Computed values

compound & system & theory & remark & result \\
\hline
an isolated pair of neutral H and F atoms & lowest electronic state found, classical scattering by the repulsive part of the potential, by centre-of-mass energy & scalar-relativistic ωB97M-V & not checked against measurements & cross section for momentum transfer at an energy of 100 eV 0.362 Å²; cross section for momentum transfer at an energy of 300 eV 0.156 Å²; cross section for momentum transfer at an energy of 1000 eV 0.0423 Å² \\
isolated Ti⁰–Ag⁰ atom pair & vs. Ecm, classical scattering on the repulsive part of V(r), lowest state found & scalar-relativistic ωB97M-V & not checked against measurements & cross section for momentum transfer at an energy of 100 eV 4.04 Å²; cross section for momentum transfer at an energy of 300 eV 2.49 Å²; cross section for momentum transfer at an energy of 1000 eV 1.38 Å²; cross section for momentum transfer at an energy of 3000 eV 0.710 Å² \\
an isolated pair of neutral H and Nb atoms & lowest electronic state found, classical scattering by the repulsive part of the potential, by centre-of-mass energy & scalar-relativistic CCSD(T) & not checked against measurements & cross section for momentum transfer at an energy of 100 eV 1.10 Å²; cross section for momentum transfer at an energy of 300 eV 0.507 Å²; cross section for momentum transfer at an energy of 1000 eV 0.168 Å²; cross section for momentum transfer at an energy of 3000 eV 0.0531 Å² \\
isolated system of two neutral potassium atoms & vs. Ecm, classical scattering on the repulsive part of V(r), lowest state found & scalar-relativistic LDA & not checked against measurements & cross section for momentum transfer at an energy of 100 eV 3.74 Å²; cross section for momentum transfer at an energy of 300 eV 2.05 Å²; cross section for momentum transfer at an energy of 1000 eV 0.932 Å²; cross section for momentum transfer at an energy of 3000 eV 0.405 Å² \\
isolated F⁰–Os⁰ atom pair & vs. Ecm, classical scattering on the repulsive part of V(r), lowest state found & scalar-relativistic ωB97M-V & not checked against measurements & cross section for momentum transfer at an energy of 100 eV 2.95 Å²; cross section for momentum transfer at an energy of 300 eV 1.84 Å²; cross section for momentum transfer at an energy of 1000 eV 0.990 Å²; cross section for momentum transfer at an energy of 3000 eV 0.490 Å² \\
isolated Rb⁰–Au⁰ atom pair & vs. Ecm, classical scattering on the repulsive part of V(r), lowest state found & scalar-relativistic r²SCAN & not checked against measurements & cross section for momentum transfer at an energy of 100 eV 5.17 Å²; cross section for momentum transfer at an energy of 300 eV 3.36 Å²; cross section for momentum transfer at an energy of 1000 eV 1.94 Å²; cross section for momentum transfer at an energy of 3000 eV 1.06 Å² \\
isolated K⁰–Re⁰ atom pair & vs. Ecm, classical scattering on the repulsive part of V(r), lowest state found & scalar-relativistic PBE0 & not checked against measurements & cross section for momentum transfer at an energy of 100 eV 4.25 Å²; cross section for momentum transfer at an energy of 300 eV 2.64 Å²; cross section for momentum transfer at an energy of 1000 eV 1.45 Å²; cross section for momentum transfer at an energy of 3000 eV 0.752 Å² \\
isolated Y⁰–Lu⁰ atom pair & vs. Ecm, classical scattering on the repulsive part of V(r), lowest state found & scalar-relativistic Hartree-Fock & not checked against measurements & cross section for momentum transfer at an energy of 100 eV 5.14 Å²; cross section for momentum transfer at an energy of 300 eV 3.24 Å²; cross section for momentum transfer at an energy of 1000 eV 1.82 Å²; cross section for momentum transfer at an energy of 3000 eV 1.01 Å² \\
isolated Na⁰–Y⁰ atom pair & vs. Ecm, classical scattering on the repulsive part of V(r), lowest state found & scalar-relativistic MP2 & not checked against measurements & cross section for momentum transfer at an energy of 100 eV 3.48 Å²; cross section for momentum transfer at an energy of 300 eV 1.90 Å²; cross section for momentum transfer at an energy of 1000 eV 0.942 Å²; cross section for momentum transfer at an energy of 3000 eV 0.429 Å² \\
isolated P⁰–Cu⁰ atom pair & vs. Ecm, classical scattering on the repulsive part of V(r), lowest state found & scalar-relativistic PBE0 & not checked against measurements & cross section for momentum transfer at an energy of 100 eV 2.89 Å²; cross section for momentum transfer at an energy of 300 eV 1.76 Å²; cross section for momentum transfer at an energy of 1000 eV 0.910 Å²; cross section for momentum transfer at an energy of 3000 eV 0.426 Å² \\
isolated Os⁰–Pt⁰ atom pair & vs. Ecm, classical scattering on the repulsive part of V(r), lowest state found & scalar-relativistic LDA & not checked against measurements & cross section for momentum transfer at an energy of 100 eV 5.24 Å²; cross section for momentum transfer at an energy of 300 eV 3.64 Å²; cross section for momentum transfer at an energy of 1000 eV 2.23 Å²; cross section for momentum transfer at an energy of 3000 eV 1.31 Å² \\
isolated In⁰–Te⁰ atom pair & vs. Ecm, classical scattering on the repulsive part of V(r), lowest state found & scalar-relativistic ωB97M-V & not checked against measurements & cross section for momentum transfer at an energy of 100 eV 5.54 Å²; cross section for momentum transfer at an energy of 300 eV 3.63 Å²; cross section for momentum transfer at an energy of 1000 eV 2.07 Å²; cross section for momentum transfer at an energy of 3000 eV 1.12 Å² \\
isolated Cd⁰–Lu⁰ atom pair & vs. Ecm, classical scattering on the repulsive part of V(r), lowest state found & scalar-relativistic LDA & not checked against measurements & cross section for momentum transfer at an energy of 100 eV 5.19 Å²; cross section for momentum transfer at an energy of 300 eV 3.34 Å²; cross section for momentum transfer at an energy of 1000 eV 1.95 Å²; cross section for momentum transfer at an energy of 3000 eV 1.11 Å² \\
isolated Al⁰–Ar⁰ atom pair & vs. Ecm, classical scattering on the repulsive part of V(r), lowest state found & scalar-relativistic ωB97M-V & not checked against measurements & cross section for momentum transfer at an energy of 100 eV 3.29 Å²; cross section for momentum transfer at an energy of 300 eV 1.67 Å²; cross section for momentum transfer at an energy of 1000 eV 0.737 Å²; cross section for momentum transfer at an energy of 3000 eV 0.305 Å² \\
isolated C⁰–Ne⁰ atom pair & vs. Ecm, classical scattering on the repulsive part of V(r), lowest state found & scalar-relativistic CCSD(T) & not checked against measurements & cross section for momentum transfer at an energy of 100 eV 1.35 Å²; cross section for momentum transfer at an energy of 300 eV 0.720 Å²; cross section for momentum transfer at an energy of 1000 eV 0.288 Å²; cross section for momentum transfer at an energy of 3000 eV 0.0954 Å² \\
isolated F⁰–La⁰ atom pair & vs. Ecm, classical scattering on the repulsive part of V(r), lowest state found & scalar-relativistic LDA & not checked against measurements & cross section for momentum transfer at an energy of 100 eV 3.06 Å²; cross section for momentum transfer at an energy of 300 eV 1.96 Å²; cross section for momentum transfer at an energy of 1000 eV 0.987 Å² \\
isolated Nb⁰–Sn⁰ atom pair & vs. Ecm, classical scattering on the repulsive part of V(r), lowest state found & scalar-relativistic r²SCAN & not checked against measurements & cross section for momentum transfer at an energy of 100 eV 5.35 Å²; cross section for momentum transfer at an energy of 300 eV 3.35 Å²; cross section for momentum transfer at an energy of 1000 eV 1.86 Å²; cross section for momentum transfer at an energy of 3000 eV 1.01 Å² \\
an isolated pair of neutral B and Se atoms & lowest electronic state found, classical scattering by the repulsive part of the potential, by centre-of-mass energy & scalar-relativistic CCSD(T) & not checked against measurements & cross section for momentum transfer at an energy of 100 eV 2.24 Å²; cross section for momentum transfer at an energy of 300 eV 1.19 Å²; cross section for momentum transfer at an energy of 1000 eV 0.534 Å²; cross section for momentum transfer at an energy of 3000 eV 0.213 Å² \\
isolated Cu⁰–Tc⁰ atom pair & vs. Ecm, classical scattering on the repulsive part of V(r), lowest state found & scalar-relativistic ωB97M-V & not checked against measurements & cross section for momentum transfer at an energy of 100 eV 3.89 Å²; cross section for momentum transfer at an energy of 300 eV 2.46 Å²; cross section for momentum transfer at an energy of 1000 eV 1.39 Å²; cross section for momentum transfer at an energy of 3000 eV 0.757 Å² \\
isolated Al⁰–Ca⁰ atom pair & vs. Ecm, classical scattering on the repulsive part of V(r), lowest state found & scalar-relativistic PBE0 & not checked against measurements & cross section for momentum transfer at an energy of 100 eV 3.35 Å²; cross section for momentum transfer at an energy of 300 eV 1.75 Å²; cross section for momentum transfer at an energy of 1000 eV 0.756 Å²; cross section for momentum transfer at an energy of 3000 eV 0.325 Å² \\
isolated C⁰–Ti⁰ atom pair & vs. Ecm, classical scattering on the repulsive part of V(r), lowest state found & scalar-relativistic PBE0 & not checked against measurements & cross section for momentum transfer at an energy of 100 eV 1.88 Å²; cross section for momentum transfer at an energy of 300 eV 1.09 Å²; cross section for momentum transfer at an energy of 1000 eV 0.474 Å²; cross section for momentum transfer at an energy of 3000 eV 0.188 Å² \\
isolated I⁰–Ir⁰ atom pair & vs. Ecm, classical scattering on the repulsive part of V(r), lowest state found & scalar-relativistic LDA & not checked against measurements & cross section for momentum transfer at an energy of 100 eV 5.63 Å²; cross section for momentum transfer at an energy of 300 eV 3.78 Å²; cross section for momentum transfer at an energy of 1000 eV 2.20 Å²; cross section for momentum transfer at an energy of 3000 eV 1.24 Å² \\
isolated Ca⁰–Bi⁰ atom pair & vs. Ecm, classical scattering on the repulsive part of V(r), lowest state found & scalar-relativistic r²SCAN & not checked against measurements & cross section for momentum transfer at an energy of 100 eV 5.20 Å²; cross section for momentum transfer at an energy of 300 eV 3.12 Å²; cross section for momentum transfer at an energy of 1000 eV 1.64 Å²; cross section for momentum transfer at an energy of 3000 eV 0.848 Å² \\
isolated F⁰–As⁰ atom pair & vs. Ecm, classical scattering on the repulsive part of V(r), lowest state found & scalar-relativistic Hartree-Fock & not checked against measurements & cross section for momentum transfer at an energy of 100 eV 2.58 Å²; cross section for momentum transfer at an energy of 300 eV 1.57 Å²; cross section for momentum transfer at an energy of 1000 eV 0.735 Å²; cross section for momentum transfer at an energy of 3000 eV 0.331 Å² \\
isolated Se⁰–Pd⁰ atom pair & vs. Ecm, classical scattering on the repulsive part of V(r), lowest state found & scalar-relativistic MP2 & not checked against measurements & cross section for momentum transfer at an energy of 100 eV 4.42 Å²; cross section for momentum transfer at an energy of 300 eV 2.91 Å²; cross section for momentum transfer at an energy of 1000 eV 1.61 Å²; cross section for momentum transfer at an energy of 3000 eV 0.846 Å² \\
isolated Mo⁰–Hg⁰ atom pair & vs. Ecm, classical scattering on the repulsive part of V(r), lowest state found & scalar-relativistic Hartree-Fock & not checked against measurements & cross section for momentum transfer at an energy of 100 eV 5.61 Å²; cross section for momentum transfer at an energy of 300 eV 3.53 Å²; cross section for momentum transfer at an energy of 1000 eV 2.05 Å²; cross section for momentum transfer at an energy of 3000 eV 1.15 Å² \\
isolated O⁰–S⁰ atom pair & vs. Ecm, classical scattering on the repulsive part of V(r), lowest state found & scalar-relativistic r²SCAN & not checked against measurements & cross section for momentum transfer at an energy of 100 eV 1.99 Å²; cross section for momentum transfer at an energy of 300 eV 1.17 Å²; cross section for momentum transfer at an energy of 1000 eV 0.483 Å²; cross section for momentum transfer at an energy of 3000 eV 0.192 Å² \\
isolated Zn⁰–I⁰ atom pair & vs. Ecm, classical scattering on the repulsive part of V(r), lowest state found & scalar-relativistic MP2 & not checked against measurements & cross section for momentum transfer at an energy of 100 eV 4.49 Å²; cross section for momentum transfer at an energy of 300 eV 2.88 Å² \\
isolated P⁰–Cl⁰ atom pair & vs. Ecm, classical scattering on the repulsive part of V(r), lowest state found & scalar-relativistic r²SCAN & not checked against measurements & cross section for momentum transfer at an energy of 100 eV 3.23 Å²; cross section for momentum transfer at an energy of 300 eV 1.77 Å²; cross section for momentum transfer at an energy of 1000 eV 0.772 Å²; cross section for momentum transfer at an energy of 3000 eV 0.326 Å² \\
isolated Rb⁰–Cd⁰ atom pair & vs. Ecm, classical scattering on the repulsive part of V(r), lowest state found & scalar-relativistic MP2 & not checked against measurements & cross section for momentum transfer at an energy of 100 eV 5.02 Å²; cross section for momentum transfer at an energy of 300 eV 3.13 Å²; cross section for momentum transfer at an energy of 1000 eV 1.77 Å²; cross section for momentum transfer at an energy of 3000 eV 0.925 Å² \\
isolated Sr⁰–Re⁰ atom pair & vs. Ecm, classical scattering on the repulsive part of V(r), lowest state found & scalar-relativistic PBE0 & not checked against measurements & cross section for momentum transfer at an energy of 100 eV 4.97 Å²; cross section for momentum transfer at an energy of 300 eV 3.25 Å²; cross section for momentum transfer at an energy of 1000 eV 1.87 Å²; cross section for momentum transfer at an energy of 3000 eV 1.03 Å² \\
an isolated pair of neutral Cr and Te atoms & lowest electronic state found, classical scattering by the repulsive part of the potential, by centre-of-mass energy & scalar-relativistic Hartree-Fock & not checked against measurements & cross section for momentum transfer at an energy of 100 eV 4.74 Å²; cross section for momentum transfer at an energy of 300 eV 2.91 Å²; cross section for momentum transfer at an energy of 1000 eV 1.49 Å²; cross section for momentum transfer at an energy of 3000 eV 0.775 Å² \\